First-principles data

With hybrid DFT (HSE06), we obtain for B4V3 (Immm, No. 71) (remark: not checked against measurements) a product ρλ of resistivity and mean free path (constant mean free path, along a) of 8.50 ×10⁻¹⁶ Ω m², a product ρλ of resistivity and mean free path (constant mean free path, along b) of 10.5 ×10⁻¹⁶ Ω m², a product ρλ of resistivity and mean free path (constant mean free path, along c) of 10.8 ×10⁻¹⁶ Ω m² and a product ρλ of resistivity and mean free path (constant mean free path, averaged over directions) of 9.85 ×10⁻¹⁶ Ω m².
Calculations on thallium monosulfide (TlS) (R-3m, No. 166) (r2SCAN-relaxed structure) with r²SCAN+SOC (remark: without dispersion, so weakly bound layers or chains may lie too far apart; its Fermi surface is small, so slight doping could change this greatly; it has a gap, or nearly one, in some functional, so may be no metal) yield a product ρλ of resistivity and mean free path (constant mean free path, along a) of 502 ×10⁻¹⁶ Ω m², a product ρλ of resistivity and mean free path (constant mean free path, along c) of 144 ×10⁻¹⁶ Ω m² and a product ρλ of resistivity and mean free path (constant mean free path, from the conductivity's mean over directions) of 274 ×10⁻¹⁶ Ω m².